Computed values

Hf3CuN (#63), neutral V_N, N-rich regime
functional: DFT (r2SCAN)
formation energy E_f: 4.72 eV

LaAu2AlGe (#129), neutral V_Al, Al-rich regime
functional: DFT (r2SCAN)
formation energy E_f: 2.28 eV

Y2FeCrO6 (#14), neutral V_O, O-rich regime
functional: r2SCAN+U
formation energy E_f: 5.02 eV

wurtzite-derived Zn3WN4, neutral V_W, W-rich regime
functional: r2SCAN+rVV10
formation energy E_f: 7.49 eV

PbY2Te4 (#10), neutral V_Te, Te-rich regime
functional: r2SCAN+rVV10
formation energy E_f: 3.25 eV

Zr8O2N3 (#12), neutral V_N, N-rich regime
functional: DFT (r2SCAN)
formation energy E_f: 3.31 eV

BaPt2Al (#59), neutral V_Ba, Ba-rich regime
functional: DFT (r2SCAN)
formation energy E_f: 3.82 eV

rutile HfO2, neutral V_Hf, Hf-rich regime
functional: DFT (r2SCAN)
formation energy E_f: 17.31 eV

Ruddlesden-Popper Sr2TiO4 (#139), neutral V_Ti, Ti-rich regime
functional: DFT (r2SCAN)
formation energy E_f: 14.33 eV

Ti5NbIr6 (#71), neutral V_Ti, Ti-rich regime
functional: DFT (r2SCAN)
formation energy E_f: 3.32 eV

Ca2Fe2N3 (C2/m), neutral N vacancy, N-rich
functional: DFT (r2SCAN)
formation energy E_f: 2.05 eV

Ba3MoN3 (#148), neutral V_N, N-rich regime
functional: DFT (r2SCAN)
formation energy E_f: 2.93 eV

bytízite (Cu3SbSe3), neutral V_Cu, Cu-rich regime
functional: DFT (r2SCAN)
formation energy E_f: -0.29 eV

Pt9Ga3B4 (P-62c), neutral Ga vacancy, Ga-rich
functional: DFT (r2SCAN)
formation energy E_f: 1.73 eV

V2O(PO4) (#141), neutral Vac_O, O-rich regime
functional: DFT (r2SCAN)
formation energy E_f: 5.04 eV

ZnInAsTe (R3m), neutral Zn vacancy, Zn-rich
functional: r2SCAN+rVV10
formation energy E_f: 2.45 eV

K3BiSe3 (#198), neutral V_Bi, Bi-rich regime
functional: r2SCAN+rVV10
formation energy E_f: 2.70 eV

tetragonal Na3SbS4 (P-421c), neutral S vacancy, S-rich
functional: r2SCAN+rVV10
formation energy E_f: 0.80 eV

Fe3CrV4O16 (#5), neutral Vac_Cr, Cr-rich regime
functional: r2SCAN+U
formation energy E_f: 8.63 eV

olivine-type Mg2SiSe4, neutral V_Se, Se-rich regime
functional: r2SCAN+rVV10
formation energy E_f: 2.66 eV

V2OsC (#194), neutral Vac_C, C-rich regime
functional: DFT (r2SCAN)
formation energy E_f: 2.14 eV

Ca2BiO2(PO4) (#36), neutral V_O, O-rich regime
functional: DFT (r2SCAN)
formation energy E_f: 4.31 eV

NbSiO4 (#141), neutral V_Si, Si-rich regime
functional: DFT (r2SCAN)
formation energy E_f: 2.57 eV

Bi2Ir2O7 pyrochlore, neutral V_O, O-rich regime
functional: DFT (r2SCAN)
formation energy E_f: 1.67 eV

MgIn2Te4 (#82), neutral V_In, In-rich regime
functional: DFT (r2SCAN)
formation energy E_f: 2.71 eV

La4Ti9Si4O30 (#12), neutral V_O, O-rich regime
functional: DFT (r2SCAN)
formation energy E_f: 5.58 eV

BiNiO(AsO4) (#2), neutral V_O, O-rich regime
functional: r2SCAN+U
formation energy E_f: 2.68 eV

Ti2GaC MAX phase (#194), neutral V_Ga, Ga-rich regime
functional: DFT (r2SCAN)
formation energy E_f: 2.81 eV

CdInAsS (#160), neutral V_In, In-rich regime
functional: r2SCAN+rVV10
formation energy E_f: 4.02 eV

Sc2PdAl8 (#123), neutral V_Sc, Sc-rich regime
functional: DFT-LDA
formation energy E_f: 2.34 eV

MgZr3N4 (#221), neutral V_N, N-rich regime
functional: DFT (r2SCAN)
formation energy E_f: 4.00 eV

Zr3Al4C6 (#166), neutral V_C, C-rich regime
functional: DFT (r2SCAN)
formation energy E_f: 0.02 eV